Calculated properties

1. Mn$_{9}$CoPt$_{2}$ (P-3m1): HISS (remark: not the ground state; doubtful: it includes the strain energy of another functional's geometry) excess enthalpy over a mechanical mixture of Pm-3m Mn$_{3}$Co and Pm-3m Mn$_{3}$Pt 92.72 meV/atom